Computed values

Calculations on Mg4B6O13 (I-43m) (face: (1 1 0), atoms: as cut) with a search for surface states (r²SCAN) yield a calculated part of the gap that surface states fill of 5.58 eV. Calculations on BeSi4O9 (Ccc2) with a search for surface states (r²SCAN) yield a calculated part of the gap that surface states fill of 0.50 eV, a calculated reach of filled surface states into the gap of 0.37 eV and a calculated reach of empty surface states into the gap of 0.13 eV. With a search for surface states (r²SCAN), we obtain for GaAlTe3 (Cm) (remark: may differ on a face or cut of like energy) a calculated part of the gap that surface states fill of 0.00 eV, a calculated reach of filled surface states into the gap of 0.00 eV and a calculated reach of empty surface states into the gap of 0.00 eV.